| compound | symmetry | method | result |
|---|---|---|---|
| C2H7NO2S | P21/c | r2SCAN+rVV10 shifted to the HSE06 gap | static index of refraction (electronic only) 1.58; optical dielectric constant 2.48; refractive index n (λ = 589 nm) 1.59; zero-frequency electronic birefringence Δn(0) 0.028; 589 nm birefringence 0.029; V-number 71 |
| Cs(NH3)OH | P21/c | r2SCAN+rVV10 shifted to the HSE06 gap | static index of refraction (electronic only) 1.64; optical dielectric constant 2.69; refractive index n (λ = 589 nm) 1.66; zero-frequency electronic birefringence Δn(0) 0.006; 589 nm birefringence 0.005; V-number 54 |
| KN4ReTh | P21/m | r2SCAN shifted to the HSE06 gap | static index of refraction (electronic only) 2.19; optical dielectric constant 4.79; refractive index n (λ = 589 nm) 2.30; zero-frequency electronic birefringence Δn(0) 0.317; 589 nm birefringence 0.387; V-number 14 |
| Ac3BrO4 | Cmcm | r2SCAN shifted to the HSE06 gap | static index of refraction (electronic only) 1.89; optical dielectric constant 3.59; refractive index n (λ = 589 nm) 1.93; zero-frequency electronic birefringence Δn(0) 0.002; 589 nm birefringence 0.001; V-number 39 |
| Cs2PaSI5 | I4mm | r2SCAN+rVV10 shifted to the HSE06 gap | static index of refraction (electronic only) 2.02; optical dielectric constant 4.07; refractive index n (λ = 589 nm) 2.12; zero-frequency electronic birefringence Δn(0) 0.035; 589 nm birefringence 0.034; V-number 12 |
| Bi2InRb3S6 | C2/m | r2SCAN shifted to the HSE06 gap with spin–orbit coupling | static index of refraction (electronic only) 2.66; optical dielectric constant 7.10; refractive index n (λ = 589 nm) 3.09; zero-frequency electronic birefringence Δn(0) 0.259; 589 nm birefringence 0.448; direct absorption onset at α = 1 μm⁻¹ 2.31 eV |
| Ca2Cl9Cs3Pu | P-3m1 | r2SCAN+rVV10 shifted to the HSE06 gap | static index of refraction (electronic only) 1.74; optical dielectric constant 3.03; refractive index n (λ = 589 nm) 1.72; zero-frequency electronic birefringence Δn(0) 0.010; 589 nm birefringence 0.237; direct absorption onset at α = 1 μm⁻¹ 1.76 eV |
| dehydroxylated pyrophyllite (Al2O11Si4) | P-1 | r2SCAN+rVV10 shifted to the HSE06 gap | static index of refraction (electronic only) 1.52; optical dielectric constant 2.32; refractive index n (λ = 589 nm) 1.53; zero-frequency electronic birefringence Δn(0) 0.011; 589 nm birefringence 0.011; V-number 85 |
| Na2TlMnF8 | C2/m | r2SCAN+U shifted to the HSE06 gap | static index of refraction (electronic only) 1.50; optical dielectric constant 2.26; refractive index n (λ = 589 nm) 1.52; zero-frequency electronic birefringence Δn(0) 0.121; 589 nm birefringence 0.129; V-number 46 |
| CuLa2O6Pt | P21/c | r2SCAN shifted to the HSE06 gap | static index of refraction (electronic only) 2.49; optical dielectric constant 6.19; refractive index n (λ = 589 nm) 2.82; zero-frequency electronic birefringence Δn(0) 0.050; 589 nm birefringence 0.189; direct absorption onset at α = 1 μm⁻¹ 2.24 eV |
| CeMn2O8U | I-4 | r2SCAN+U shifted to the HSE06 gap | static index of refraction (electronic only) 2.61; optical dielectric constant 6.84; refractive index n (λ = 589 nm) 3.11; zero-frequency electronic birefringence Δn(0) 0.255; 589 nm birefringence 0.530; direct absorption onset at α = 1 μm⁻¹ 1.86 eV |
| C14H12Cl4Sn | C2/c | r2SCAN+rVV10 shifted to the HSE06 gap | static index of refraction (electronic only) 1.87; optical dielectric constant 3.50; refractive index n (λ = 589 nm) 1.94; zero-frequency electronic birefringence Δn(0) 0.137; 589 nm birefringence 0.191; V-number 17 |
| B4BaO12Ti3 | C2 | r2SCAN+U shifted to the HSE06 gap | static index of refraction (electronic only) 2.01; optical dielectric constant 4.04; refractive index n (λ = 589 nm) 1.81; zero-frequency electronic birefringence Δn(0) 0.110; 589 nm birefringence 0.335; direct absorption onset at α = 1 μm⁻¹ 1.54 eV |
| Cs3Np2RbSe6 | C2/m | r2SCAN+rVV10 shifted to the HSE06 gap | static index of refraction (electronic only) 2.26; optical dielectric constant 5.10; refractive index n (λ = 589 nm) 2.52; zero-frequency electronic birefringence Δn(0) 0.206; 589 nm birefringence 0.459; direct absorption onset at α = 1 μm⁻¹ 1.91 eV |
| BaYb(CN2)Cl2 | Cm | r2SCAN shifted to the HSE06 gap with spin–orbit coupling | static index of refraction (electronic only) 1.90; optical dielectric constant 3.60; refractive index n (λ = 589 nm) 2.04; zero-frequency electronic birefringence Δn(0) 0.201; 589 nm birefringence 0.204; direct absorption onset at α = 1 μm⁻¹ 2.44 eV |
| GeRbS4Sc | P21/m | r2SCAN+rVV10 shifted to the HSE06 gap | static index of refraction (electronic only) 2.25; optical dielectric constant 5.08; refractive index n (λ = 589 nm) 2.37; zero-frequency electronic birefringence Δn(0) 0.137; 589 nm birefringence 0.176; direct absorption onset at α = 1 μm⁻¹ 3.10 eV |
| AgH4Te | C2/m | r2SCAN+rVV10 shifted to the HSE06 gap | static index of refraction (electronic only) 2.30; optical dielectric constant 5.28; refractive index n (λ = 589 nm) 2.40; zero-frequency electronic birefringence Δn(0) 0.299; 589 nm birefringence 0.262; direct absorption onset at α = 1 μm⁻¹ 1.25 eV |
| Fe2MoO4 | C2/m | r2SCAN+U shifted to the HSE06 gap | static index of refraction (electronic only) 2.42; optical dielectric constant 5.85; refractive index n (λ = 589 nm) 2.88; zero-frequency electronic birefringence Δn(0) 0.194; 589 nm birefringence 0.476; direct absorption onset at α = 1 μm⁻¹ 1.79 eV |
| Br4NaSb | C2/c | r2SCAN+rVV10 shifted to the HSE06 gap | static index of refraction (electronic only) 2.13; optical dielectric constant 4.52; refractive index n (λ = 589 nm) 2.25; zero-frequency electronic birefringence Δn(0) 0.090; 589 nm birefringence 0.128; V-number 11 |
| MgMn2O8V2 | Amm2 | r2SCAN+U shifted to the HSE06 gap | static index of refraction (electronic only) 2.08; optical dielectric constant 4.33; refractive index n (λ = 589 nm) 2.17; zero-frequency electronic birefringence Δn(0) 0.076; 589 nm birefringence 0.102; V-number 15 |
| CsBa(CO3)F | P-6m2 | r2SCAN shifted to the HSE06 gap | static index of refraction (electronic only) 1.57; optical dielectric constant 2.47; refractive index n (λ = 589 nm) 1.58; zero-frequency electronic birefringence Δn(0) 0.086; 589 nm birefringence 0.091; V-number 66 |
| SrSb2F12 | C2 | r2SCAN+rVV10 shifted to the HSE06 gap | static index of refraction (electronic only) 1.44; optical dielectric constant 2.07; refractive index n (λ = 589 nm) 1.45; zero-frequency electronic birefringence Δn(0) 0.005; 589 nm birefringence 0.005; V-number 86 |
| C7H12Li2O11S | P-1 | r2SCAN+rVV10 shifted to the HSE06 gap | static index of refraction (electronic only) 1.69; optical dielectric constant 2.86; refractive index n (λ = 589 nm) 1.73; zero-frequency electronic birefringence Δn(0) 0.272; 589 nm birefringence 0.325; V-number 20 |
| SrBiAlS4 | P21/m | r2SCAN shifted to the HSE06 gap with spin–orbit coupling | static index of refraction (electronic only) 2.67; optical dielectric constant 7.15; refractive index n (λ = 589 nm) 3.11; zero-frequency electronic birefringence Δn(0) 0.165; 589 nm birefringence 0.094; direct absorption onset at α = 1 μm⁻¹ 2.29 eV |